Formula	System	Theory	Remark	Forward barrier from the adsorbed state [eV]	ETS relative to the separated reactants [eV]	Backward activation energy from the adsorbed product complex [eV]	Overall barrier for reaction and desorption, taken as the largest uphill energy difference from any earlier to any later state [eV]
α-cristobalite SiO2(101) surface with 4.9 single silanol groups/nm²	reaction O-WF3(OH)2* + H2O → O-WF2(OH)3* + HF (co-reactant's ligand exchange; following O-H* + WF6 → O-WF5* + HF and then O-WF5* + H2O → O-WF4(OH)* + HF and then O-WF4(OH)* + H2O → O-WF3(OH)2* + HF; the grafted W is bonded to one O of the surface), simulation box cross-sectional area: 1.63 nm2	RPBE//r²SCAN+rVV10	r2SCAN+rVV10 missed its lab check on barriers; a higher saddle may lie on the way	1.14	0.66	0.55	1.14